vdW-DF-cx run on Sn2BiSbTe5 (R3m) finished: formation energy = -0.21 eV atom⁻¹
PBEsol run on BaSr3Ni4Si4 (I4mm, No. 107) finished: formation energy = -0.54 eV atom⁻¹
MACE-MPA-0 (machine-learned potential) run on YZr3Al8 (R3m) finished: formation energy = -0.52 eV atom⁻¹
LAK run on CaPdO3 (P63mc, No. 186) (remark: doubtful: it includes the strain energy of another functional's geometry) finished: formation energy = -1.55 eV atom⁻¹
LDA run on TaNbCu3In3 (P4mm, No. 99) finished: formation energy = 0.17 eV atom⁻¹
SCAN+rVV10 run on Cu2ZnSnS2Se2 (C2, No. 5) finished: formation energy = -0.49 eV atom⁻¹
MACE-MPA-0 (machine-learned potential) run on CaYSn2 (P4/mmm, No. 123) finished: formation energy = -0.63 eV atom⁻¹
r2SCAN+D3(BJ) run on CdHgSb4S8 (C2/m) finished: formation energy = -0.42 eV atom⁻¹
PET-OMat-S (machine-learned potential) run on Na2CaMgAs2 (P-4m2, No. 115) finished: formation energy = -0.68 eV atom⁻¹
PET-OMat-S+D3(BJ) (machine-learned potential) run on AlGaS2 (Cm, No. 8) finished: formation energy = -0.81 eV atom⁻¹
LDA run on Nb3Ru (Pm-3n, No. 223) finished: formation energy = -0.20 eV atom⁻¹
rVV10 run on AgAuS2 (C2/m, No. 12) finished: formation energy = -0.14 eV atom⁻¹
SevenNet-0 (machine-learned potential) run on NbRuCu4 (F-43m) finished: formation energy = 0.05 eV atom⁻¹
r2SCAN+SOC run on TaMoInC (P-6m2, No. 187) finished: formation energy = -0.27 eV atom⁻¹
PBEsol run on MgIn2Cl4 (C2/m, No. 12) finished: formation energy = -1.28 eV atom⁻¹
HSE06 run on Pt2CuLi (Fm-3m, No. 225) finished: formation energy = -0.34 eV atom⁻¹
mBEEF run on MgVPd2 (P4/mmm, No. 123) finished: formation energy = -0.49 eV atom⁻¹
PET-OMat-S (machine-learned potential) run on HgInGaTe4 (I-4, No. 82) finished: formation energy = -0.31 eV atom⁻¹
SOGGA11 run on YSc2Al2N5 (I4/mmm) finished: formation energy = -1.31 eV atom⁻¹
vdW-DF run on Bi4SSe5 (C2/m, No. 12) (remark: doubtful: it includes the strain energy of another functional's geometry) finished: formation energy = -0.30 eV atom⁻¹
PBEsol run on RuCo8 (I4/mmm, No. 139) finished: formation energy = 0.10 eV atom⁻¹
PET-MAD-S 1.6 (machine-learned potential) run on LiVOsSn (F-43m) finished: formation energy = -0.12 eV atom⁻¹
r2SCAN run on In3Ga3AlP7 (R3m, No. 160) finished: formation energy = -0.46 eV atom⁻¹
HSE06 run on Zr3TiAg4In4 (P-43m) finished: formation energy = -0.04 eV atom⁻¹
PBEsol run on HfScAg8 (P4/m) finished: formation energy = -0.16 eV atom⁻¹
PET-OMat-S (machine-learned potential) run on ScAlSi (Cmcm, No. 63) finished: formation energy = -0.56 eV atom⁻¹
r2SCAN+D3(BJ) run on AgNCO (P21/m) finished: formation energy = -0.31 eV atom⁻¹; vs measured: formation enthalpy = -22.8 kcal/mol (cyanate, 298 K)
LAK run on PbSO (P21212) (remark: doubtful: it includes the strain energy of another functional's geometry) finished: formation energy = -0.66 eV atom⁻¹
MACE-MPA-0 (machine-learned potential) run on Ge9Si (I-4, No. 82) finished: formation energy = 0.00 eV atom⁻¹
r2SCAN+SOC run on Zn4SSeTe2 (Amm2, No. 38) finished: formation energy = -0.69 eV atom⁻¹
MACE-MPA-0 (machine-learned potential) run on AgNaCdSiS4 (I-4) finished: formation energy = -0.67 eV atom⁻¹
MACE-MPA-0 (machine-learned potential) run on MgYZn4 (P6/mmm, No. 191) finished: formation energy = -0.31 eV atom⁻¹